4H-SiC (No. 186), beryllium substituting for carbon (Be_C), 4H polytype, charge +1, spin 3/2, on the quasi-cubic site of C, about C3v symmetry, nucleus: Si with 3 C at 1.85 Å and 1 Be at 2.11 Å, 2.11 Å from the atom with the most spin by HSE (remark: this charge is never the stable one; the isotropic part lacks core polarization) → ²⁹Si HFC Axx (principal value of smallest magnitude) -8.06 MHz, middle principal silicon-29 HFC value by magnitude -8.06 MHz, ²⁹Si HF tensor principal value Aii (largest in magnitude) -48.6 MHz